{"compound": "6-cation-layer free-standing (0001) slab of hexagonal wurtzite AlN (P63mc)", "system": "2 H⁺ on the negative surface balanced by as many OH⁻ on the positive surface, adsorbed in a 33 Å² (2×2) cell", "method": "r²SCAN+rVV10", "remark": "not checked against measurements; includes the effect of the field from its faces' net charge", "excess normal force per unit width per face along the 6.20 Å cell edge (positive in tension) [N/m]": -0.56, "surface excess stress per side of the slab, at right angles to the 6.20 Å cell axis (negative if compressive) [N/m]": -2.49, "unsigned excess shear stress τ per film face along the cell's 6.20 Å side [N/m]": 0.11}